PBEsol on HSE06 geometries predicts that Mg on Hf's site next to a vacancy of O in HfO2 in Pca21 (charge -1, spin 1/2, on the O site with 3 Hf at a mean 2.10 Å, about C1 symmetry, nucleus: Hf with 7 O at 2.04 to 2.27 Å, 3.52 Å from the atom with the most spin) (remark: hardly checked against measurements for such a metal; the electron may be partly the host's own; the orbital term is left out, and may be large; the isotropic part lacks core polarization) has a ¹⁷⁷Hf isotropic hyperfine parameter a_iso of 25.6 MHz and a ¹⁷⁷Hf anisotropic hyperfine parameter b (A∥ = a + 2b) of 0.59 MHz. rev-vdW-DF2 predicts that the band of the O-H stretch of OH bonded to Si (one mode per cell) at the reacting site before the step O-MoOCl3* + H → O-MoOCl2* + HCl (earlier: MoOCl4 binds at O-H and loses Cl as HCl) on α-cristobalite SiO2(101) with 4.9 single silanols per nm² (1.6 nm² cell) has a ⟨d⟩ of the stretching bonds of 0.973 Å.